compound	symmetry	system	theory	remark	isotropic ¹¹⁵In hyperfine coupling a [MHz]	axial ¹¹⁵In hyperfine coupling b (A∥ = a + 2b) [MHz]
bixbyite In2O3	Ia-3	vanadium (V, which isn't a vacancy) on In's site, charge +1, spin 1/2, on the In site with 6 O at a mean 2.19 Å, about C2 symmetry, nucleus: In with 6 O at 2.15 to 2.35 Å, 3.37 Å from the atom with the most spin, mean of 2 alike	r2SCAN on HSE06 geometries	the isotropic part lacks core polarization	60.2	0.80